According to r2SCAN meta-GGA, Te-doped AlP (F-43m, 7.6×10²⁰ cm⁻³, 3.12% of P sites substituted) (periodic dopants in charge state q = 0, undoped lattice parameters from r2SCAN, w/o SOC) (remark: the same calculation in HSE06 missed its lab check; the Fermi level is uncertain) has a Fermi energy measured from the top of the valence band of 2.240 eV.
At the r2SCAN meta-GGA level, Si-doped AlP (F-43m, 6.25% of Al sites substituted, 1.5×10²¹ cm⁻³) (periodic dopants in charge state q = 0, undoped lattice parameters from r2SCAN, w/o SOC) (remark: the same calculation in HSE06 missed its lab check) shows a Fermi energy measured from the top of the valence band of 2.366 eV, a m*e,opt of 0.492 m0 and an intraband plasma frequency of 2.06 eV.
At the LAK on r²SCAN geometries level, CdS:Ga (wurtzite, P63mc) with Ga_Cd on 6.25% of the Cd sublattice, 1.2×10²¹ cm⁻³ (periodically repeated neutral impurity, at the pure host's r2SCAN+rVV10 lattice constants, SOC not included) (remark: the same calculation in HSE06 missed its lab check; the Fermi level is uncertain) shows a Fermi energy measured from the top of the valence band of 3.037 eV and a blue shift of the absorption edge of 1.266 eV.
At the TASK on r²SCAN geometries level, BP (F-43m) with Si on 6.25% of the B sites (2.7×10²¹ cm⁻³) (periodic array of neutral dopants, at the undoped r2SCAN lattice, no spin-orbit coupling) (remark: the same calculation in HSE06 missed its lab check; the Fermi level is uncertain) shows a Fermi energy measured from the top of the valence band of 1.851 eV.
At the LAK on r²SCAN geometries level, cubic SrTiO3 (Pm-3m) with H/(H+O) = 4.17% (2.1×10²¹ cm⁻³) (periodic dopants in charge state q = 0, undoped lattice parameters from r2SCAN, w/o SOC) (remark: the same calculation in HSE06 missed its lab check) shows a Fermi energy measured from the top of the valence band of 2.925 eV, a m*e,opt of 1.02 m0 and an intraband plasma frequency of 1.69 eV.
At the LAK on r²SCAN geometries level, In2O3 (Ia-3) with I on 4.17% of the O sites (1.9×10²¹ cm⁻³) (periodic array of neutral dopants, at the undoped r2SCAN lattice, no spin-orbit coupling) (remark: the same calculation in HSE06 missed its lab check) shows a Fermi energy measured from the top of the valence band of 3.698 eV, a blue shift of the absorption edge of 1.808 eV, a m*e,opt of 0.476 m0 and an intraband plasma frequency of 2.35 eV.
According to r2SCAN meta-GGA, S-doped BAs (F-43m, 6.25% of As sites substituted, 2.3×10²¹ cm⁻³) (periodic dopants in charge state q = 0, undoped lattice parameters from r2SCAN, w/o SOC) (remark: the same calculation in HSE06 missed its lab check; the Fermi level is uncertain) has a Fermi energy measured from the top of the valence band of 1.783 eV.
At the r2SCAN meta-GGA level, Al-doped ZnSe (F-43m, 6.25% of Zn sites substituted, 1.4×10²¹ cm⁻³) (periodic dopants in charge state q = 0, undoped lattice parameters from r2SCAN, w/o SOC) (remark: the same calculation in HSE06 missed its lab check; the sampled k-points may miss some valleys) shows a Fermi energy measured from the top of the valence band of 3.192 eV, a blue shift of the absorption edge of 1.468 eV, a m*e,opt of 0.412 m0 and an intraband plasma frequency of 2.14 eV.